DFT results

[DFT-r2SCAN] YScZnGa [F-43m], (110) surface, ending in YScZnGa over YScZnGa: outward relaxation of surface Sc atoms relative to the slab center = -0.07 Å, outward relaxation of surface Ga atoms relative to the slab center = -0.05 Å, outward relaxation of surface Y atoms relative to the slab center = 0.15 Å, outward relaxation of surface Zn atoms relative to the slab center = -0.04 Å
[DFT-r2SCAN] TbRu2Ge2(103) slab [I4/mmm], Ru-terminated, with Ge beneath: outward relaxation of surface Ru atoms relative to the slab center = -0.13 Å
[DFT-r2SCAN] Cs2Li2GeO4(001) slab [P-1], Cs-terminated, with O beneath: outward relaxation of surface Cs atoms relative to the slab center = -0.18 Å
[DFT-r2SCAN] potassium monofluorophosphate(001) slab [Pnma], terminated by O (out of OF), with F (out of OF), K, P, 2 O, K, K, 2 O, P, K, OF, OF and K beneath: outward relaxation of surface O atoms relative to the slab center = -1.14 Å
[DFT-r2SCAN] Ho2SbO2(103) slab [I4/mmm], O-terminated, with Ho2Sb beneath: outward relaxation of surface O atoms relative to the slab center = 0.06 Å
[DFT-r2SCAN] B19 WIr(100) slab, WIr-terminated, with WIr beneath: outward relaxation of surface W atoms relative to the slab center = -0.12 Å, outward relaxation of surface Ir atoms relative to the slab center = -0.04 Å
[r2SCAN+U] SrNiF6(10-10) slab [R-3m], terminated by F (out of 3 F), with 2 F (out of 3 F) and SrNi beneath: outward relaxation of surface F atoms relative to the slab center = -0.02 Å
[DFT-r2SCAN] Ag2NiCr2S6 [C2/m], (100) surface, ending in S over 2 S: outward relaxation of surface S atoms relative to the slab center = 0.07 Å
[DFT-r2SCAN] NiAs-type RhBi(0001) slab [P63/mmc], terminated by a half layer of Rh, with Bi beneath: outward relaxation of surface Rh atoms relative to the slab center = -0.21 Å
[DFT-r2SCAN] Cr4GeS8(100) slab [F-43m], terminated by 2 S, with 2 S and 2 Cr beneath: outward relaxation of surface S atoms relative to the slab center = 0.00 Å
[DFT-r2SCAN] TaV2C(010) slab [Cmcm], C-terminated, with 2 V beneath: outward relaxation of surface C atoms relative to the slab center = -0.39 Å
[DFT-r2SCAN] La2IrAgZn(100) slab [P21/m], Zn-terminated, with Ag beneath: outward relaxation of surface Zn atoms relative to the slab center = -0.22 Å
[DFT-r2SCAN] TiRuSi [Pnma], (001) surface, ending in Ti over Si: outward relaxation of surface Ti atoms relative to the slab center = -0.30 Å
[r2SCAN+rVV10] C14H14CuN4O8(100) slab [P-1], terminated by H (out of OH), with a half layer of H, a half layer of C, C, a half layer of H, a half layer of H, N, N, a half layer of C, C, C, a half layer of H, H, O (out of OH) and CO beneath: outward relaxation of surface H atoms relative to the slab center = -0.18 Å
[DFT-r2SCAN] Ba2AlSbO6 [Fm-3m], (111) surface, ending in half a plane of Al over BaO3: outward relaxation of surface Al atoms relative to the slab center = -0.73 Å
[DFT-r2SCAN] SrNi2Al9(10-10) slab [P6/mmm], terminated by a half layer of SrAl, with 2 Al beneath: outward relaxation of surface Sr atoms relative to the slab center = -0.15 Å, outward relaxation of surface Al atoms relative to the slab center = 0.08 Å